Computed values

We ran DFT (r2SCAN) on ordered Cd0.5Zn0.5Te (R3m, No. 160) (biaxially strained by -3% in the (0001) plane) and found that its lowest optical phonon at the zone centre (negative if imaginary) is 33.62 cm⁻¹.
When LiMgRh8Zn2Ga4 (I4/mmm) is calculated with DFT (r2SCAN), the volume is 13.4 Å³/atom.
We ran hybrid DFT (HSE06) on Ag2InF5 (Cmcm, No. 63) (biaxially strained by +1% in the (010) plane) and found that its theoretical band gap is 2.97 eV.
When PtNi2Ge (I-4m2, No. 119) is calculated with MS-PBEl, the energy of formation is -0.30 eV/atom.
When HfTiMoPd (P4mm, No. 99) is calculated with hybrid DFT (HSE06), the theoretical band gap is 0.00 eV.
We ran r²SCAN+rVV10 on Pd5Al3 (Cmmm) and found that its density of states within about 0.2 eV of the Fermi level is 0.333 states/eV per atom.
We ran hybrid DFT (HSE06) on Bi2SiN2O2 (P-3m1, No. 164) (remark: doubtful) and found that its mean electron mass is 4.10 m_e.
When URh2Ge2 (I4/mmm, No. 139) (under uniaxial strain of +2.4% in the [100] direction, other dimensions fixed) is calculated with HSE12s, the density of states within about 0.4 eV of the Fermi level is 0.354 states/eV per atom and the largest spin moment on one atom is 2.397 μB.
When Al8C2S7O (Cm, No. 8) is calculated with DFT (r2SCAN), the mean electron mass is 0.34 m_e.
We ran hybrid DFT (HSE06) on a sheet of TiSSe (+4% uniaxial strain in its plane, at right angles to a shortest lattice vector, other dimensions held) and found that its theoretical band gap is 0.15 eV.
We ran PET-MAD-S 1.6 (machine-learned potential) on ZnNbF6 (Fm-3m) and found that its volume is 15.9 Å³/atom.
We ran LC-ωPBE on C8H20AsLiO4 (C2/c, No. 15) (6 GPa) and found that its theoretical band gap is 6.38 eV.
When Hf5Zn3 (P4/mmm, No. 123) (biaxially strained by -2% in the (001) plane) is calculated with DFT (PBEsol) (remark: doubtful), the energy relative to the unstrained cell is 3.363 meV/atom.
When CaYIr2Ga (Imm2, No. 44) is calculated with DFT (PBEsol), the volume is 19.7 Å³/atom.
When Co3Si (P63/mmc, No. 194) (under uniaxial strain of +3% in the [0001] direction, other dimensions fixed) is calculated with WC, the density of states within about 0.2 eV of the Fermi level is 1.169 states/eV per atom.
When Pb4SbBr5 (C2/m, No. 12) is calculated with DFT (PBEsol), the transverse speed of sound in a polycrystal is 1.119 km/s and the elastic Debye temperature is 112.3 K.